Computed values

r²SCAN+rVV10 gives a free-standing (001) film of 4 cation layers cut from polar orthorhombic (Pca21) HfO2 (polar axis c, 1×2 cell, with 1 × (O²⁻ added on the positive face and O²⁻ taken off on the negative face) per 52 Å² cell, faces named by its polarization as cut) (remark: not checked against measurements; the film left that phase as it relaxed, and what it became depends on the search) an average M–O_2c bond length on the positive polar face of 1.97 Å, an average Bader charge on O atoms bonded to 2 cations at the positively polarized surface of -1.23 e, an average M–O_3c bond length on the positive polar face of 2.11 Å, an average Bader charge on O atoms bonded to 3 cations at the positively polarized surface of -1.31 e, an average M–O_4c bond length on the positive polar face of 2.20 Å and an average Bader charge on O atoms bonded to 4 cations at the positively polarized surface of -1.36 e. PBEsol + a Boltzmann-Landauer line model gives a polycrystalline face-centred cubic Ir wire with a 2-nm nonconductive liner (aspect ratio of 2, T = 295 K, totally diffuse walls, grain length matching line width) (remark: not checked against measurements; some of the line model's inputs missed their lab checks) a line resistance per unit length at 10 nm trench width of 1670 Ω/μm, a line resistance per unit length at 15 nm trench width of 385 Ω/μm, a line resistance per unit length at 20 nm trench width of 156 Ω/μm and a line resistance per unit length at 50 nm trench width of 13.4 Ω/μm. ωB97M-V//ωB97X-D3(BJ) predicts that electron-impact dissociative attachment of SnH<sub>2</sub>I<sub>2</sub> gas forming SnHI<sub>2</sub> and H⁻ (remark: not checked against measurements) has a thermodynamic threshold energy at 0 K of 2.15 eV. HSE06 gives substitutional Zr on the Y site (ZrY) in cubic O<sub>3</sub>Y<sub>2</sub> (space group Ia-3) (substitutional site 8a, coordination number 6 with O ligands, mean bond length at the site 2.28 Å) (remark: a lower state may be missing; the carriers may be the host's own; a charge may not be stable; a further charge may be stable; this method missed its lab check) a minimum stable charge state of -1 e. r²SCAN with half a core hole predicts that an O atom (neighbours Ga at 1.84 Å (which has 4 O), Zn at 2.19 Å (4 O), In at 2.26 Å (5 O), In at 2.35 Å (5 O); 2.91 Å from the defect) at an O vacancy (charge 0; the missing O was bonded to 2 In, 1 Ga and 1 Zn; nearest metals Ga at 1.7 Å, In at 2.0 Å, In at 2.2 Å, Zn at 2.2 Å and Zn at 3.1 Å) in amorphous phase of In-Ga-Zn-O with 2:1:1 cation stoichiometry (smeared by 1 eV, energy axis anchored to the peak position measured for ZnO) (remark: not checked against measurements; a learned potential made the glass; it may ionize in a larger cell) has an O K-edge XAS peak cross-section (1st of 2 peaks) of 1.18 Mb and an oxygen K-edge photoabsorption cross section at peak 2 of 2 of 0.85 Mb. r2SCAN predicts that an O atom (of a hydroxyl; neighbours In at 2.19 Å (which has 6 O), Zn at 2.24 Å (4 O), In at 2.27 Å (6 O); H at 0.991 Å; 0.99 Å from the defect) at interstitial H (charge -1; as a hydroxyl; nearest metals Zn at 2.1 Å, In at 2.5 Å, In at 2.5 Å, In at 2.6 Å and In at 3.2 Å) in amorphous In-Zn oxide (In:Zn = 5:1) (remark: not checked against measurements; a learned potential made the glass; it may ionize in a larger cell; metals trap two of the electrons, and in HSE06 such forms are almost never as stable as charge +1; without the cell's charged background, about 0.2 eV higher per unit of positive charge; with the core hole its sign may differ) has an initial-state chemical shift of the O 1s binding energy from its mean in the defect-free film of 0.94 eV and an initial-state O 1s core-level shift (CLS) from the same atom's binding energy in the pristine structure of 0.59 eV. HSE06 predicts that an O atom (bonded to 2 Hf at 1.93 to 1.96 Å with an angle of 121°; 5.2 Å from the defect's centre; 0.3 Å into the monoclinic HfO2 from the interface) at interstitial H (charge -1; 1.3 Å into the amorphous SiO2 from the interface) in a stack of monoclinic HfO2(001) on amorphous SiO2 (remark: one small model of the interface) has an IAO atomic charge of oxygen in the electronic ground state of -0.72 e. r2SCAN predicts that a Zn atom (bonded to 4 O; 4.00 Å from the defect) at interstitial H (charge +1; as a hydroxyl; nearest metals In at 2.5 Å, In at 2.6 Å, In at 2.7 Å, In at 2.9 Å and In at 3.1 Å) in amorphous In-Ga-Zn oxide (In:Ga:Zn = 10:1:1) (remark: not checked against measurements; a learned potential made the glass; includes a lasting rearrangement of the glass; without the cell's charged background, about 0.2 eV higher per unit of positive charge; with the core hole its sign may differ) has an initial-state chemical shift of the Zn 1s binding energy from its mean in the defect-free film of 0.29 eV and an initial-state Zn 1s core-level shift (CLS) from the same atom's binding energy in the pristine structure of 0.12 eV. r²SCAN+rVV10 predicts that a free-standing Hf<sub>0.5</sub>Zr<sub>0.5</sub>O<sub>2</sub> slab (parent phase: polar orthorhombic Pca21, orientation: (011), cation layers: 8) (polar along c, Hf and Zr ordered in alternate layers, after adsorption of 3 NH<sub>3</sub> on each face of the 37 Å² cell) (remark: not checked against measurements) has a mean nearest-neighbor cation–anion distance in cation layer 7 from the polarization's positive face of 2.134 Å and a mean nearest-neighbor cation–anion distance in cation layer 8 from the polarization's positive face of 2.157 Å. PBE0-D3(BJ)//ωB97X-D3(BJ) gives the process e⁻ + ZrF(NH<sub>2</sub>) → ZrF⁻ + NH<sub>2</sub> (DEA, gas phase) (remark: not checked against measurements; a ground state's spin is unsure) a thermodynamic threshold energy at 0 K of 3.46 eV. B3LYP-D4/C-PCM with no outer waters predicts that [WOCl<sub>2</sub>(OH)(H<sub>2</sub>O)<sub>2</sub>](aq) (distorted octahedral geometry, doublet spin state) has an O–H bond length for the most positively charged H of 0.975 Å, a ZPVE of 177.5 kJ mol⁻¹ and a coordination number of W of 6. HSE06 gives a Hf–vacancy defect pair (HfIn–VO) in GaInO<sub>4</sub>Zn (space group P2/m) (cation-ordered, In site with 6 O neighbours (mean 2.19 Å) and O site with 3 In + 1 Zn neighbours (mean 2.12 Å), moment 1 μB in charge state +2 and 0 μB in charge state +1, metastable configuration at charge +2) (remark: one charge is never the lowest (negative U); the pair isn't bound at some charges) a charge-state transition level (2+/1+) referenced to the VBM of 2.19 eV and a charge-state transition level (2+/1+) under the CBM of 0.82 eV. transition-state theory on HSE06-D3(BJ)//r²SCAN+rVV10 with a CCSD(T) cluster correction gives the etch step (*O)3Si(OCH3) + H2O(g) → (*O)3Si(OH) + CH3OH(g) (H2O replacing OCH3) on α-cristobalite SiO2(101) with 4.9 single silanols per nm² (1.63 nm² cell) (remark: r2SCAN+rVV10 missed its lab check on barriers) a log10(r/s⁻¹) for barrier crossing per vacant site from the gas at 1 Torr and 25 °C of -16.7, a log10(r/s⁻¹) for barrier crossing per vacant site from the gas at 1 Torr and 250 °C of -8.9, a log10(r/s⁻¹) for barrier crossing per vacant site from the gas at 1 Torr and 600 °C of -4.6, a log10(k/s⁻¹) for barrier crossing from the adsorbed state at 25 °C of -16.2, a log10(k/s⁻¹) for barrier crossing from the adsorbed state at 250 °C of -4.0 and a log10(k/s⁻¹) for barrier crossing from the adsorbed state at 600 °C of 2.4. rev-vdW-DF2 gives the reaction CH3C(CH)O* + O* → CH3C(C)O* + OH* on Ni(111) a TS C···H distance (bond cleavage) of 1.44 Å, a forming H-O bond distance at the TS of 1.27 Å, a rigid-slab imaginary frequency at the first-order saddle point, given as a positive number of 1631 cm-1, a net adsorbate charge at the transition state from Bader analysis of -1.33 e and a ΔZPE‡ (forward) of -0.15 eV. HISS predicts that self-trapped holes (a peroxide at charge +2) in amorphous In-Ga-Zn oxide (In:Ga:Zn = 4:2:3) (on atoms within a few Å of an O site at the top of the valence band, originally bonded to Zn at 1.91 Å, In at 2.11 Å, In at 2.12 Å) (remark: a learned potential made the glass; not checked against measurements, and a related check on crystals missed; one site in one model) has a charge-state transition level (2+/0) under the CBM of 2.02 eV and a charge-state transition level (2+/0) referenced to the VBM of 1.13 eV. r²SCAN+rVV10 predicts that a single Se atom on freestanding graphene with one C monovacancy (remark: barely checked against measurements) has an atomic binding energy at the strongest binding site (free-atom reference, exothermic positive) of 5.71 eV.